Computed values

compound, case, functional, remark, "out-of-plane potential difference (top minus bottom, in vacuum) [mV]", out-of-plane polarization P_2D (positive upward) [pC/m]
5-layer stack of WSe2 in AbA CaC BcB CbC BcB stacking, "atomic planes listed from the bottom, A/B/C for anions and a/b/c for cations", HSE06-D3(BJ) on r2SCAN+rVV10 geometries, not checked against measurements, 90.6, 0.802